Simulation summary

| Compound | Symmetry | Theory | Result |
|---|---|---|---|
| Ba2TaO5 | Pnma | DFT-r2SCAN | V_zz(Ta) -20.0 ×10²¹ V/m²; quadrupole asymmetry parameter for tantalum 0.56; absolute value of eQV_zz/h at the tantalum nucleus 1535 MHz; frequency of the uppermost Ta NQR line 318 MHz |
| AlCrS3 | Pnma | DFT-r2SCAN | V_zz(Al) 0.52 ×10²¹ V/m²; quadrupole asymmetry parameter for aluminum 0.66; absolute value of eQV_zz/h at the aluminum nucleus 1.83 MHz; frequency of the uppermost Al NQR line 0.511 MHz; V_zz(Cr) 0.85 ×10²¹ V/m²; quadrupole asymmetry parameter for chromium 0.70 |
| CaCr4S8 | R-3m | DFT-r2SCAN | V_zz(Ca) -1.54 ×10²¹ V/m²; quadrupole asymmetry parameter for calcium 0.00; absolute value of eQV_zz/h at the calcium nucleus 1.51 MHz; frequency of the uppermost Ca NQR line 0.325 MHz |
| Y6BiP3Se2 | C2/m | DFT-r2SCAN | V_zz(Bi) 2.60 ×10²¹ V/m²; quadrupole asymmetry parameter for bismuth 0.78; absolute value of eQV_zz/h at the bismuth nucleus 26.5 MHz; frequency of the uppermost Bi NQR line 4.19 MHz; V_zz(Se) -1.86 ×10²¹ V/m²; quadrupole asymmetry parameter for selenium 0.92 |